First-principles data

Formula; Space group; Theory; r2SCAN Ziman electron-phonon resistivity at 77 K, SOC-corrected where applicable [μΩ-cm]
Sc3IrO; Cmcm; the Boltzmann equation for a metal (r²SCAN, scaled by Ziman's formula, with PBEsol's spin-orbit correction); 14.53
TlLi₂; Cmcm, no. 63; the Boltzmann equation for a metal (r²SCAN, scaled by Ziman's formula, with PBEsol's spin-orbit correction); 4.49